r2SCAN+rVV10 run on melt-quenched amorphous C₃₃H₂₇Si₂₇N₁₃ (ρ = 2.168 g/cm³) (remark: a learned potential made the glass) finished: Cahill-Pohl minimum thermal conductivity at 300 K = 1.5 W/(m K), Cahill-Pohl minimum thermal conductivity at high temperature = 2.1 W/(m K), longitudinal speed of sound = 8.17 km/s, transverse speed of sound = 4.88 km/s
r2SCAN+rVV10 run on amorphous Ge48Se27Te25 (remark: a learned potential made the glass; its conductivities tend to be high) finished: Cahill-Pohl minimum thermal conductivity at 300 K = 0.33 W/(m K), Cahill-Pohl minimum thermal conductivity at high temperature = 0.34 W/(m K), longitudinal speed of sound = 2.68 km/s, transverse speed of sound = 1.47 km/s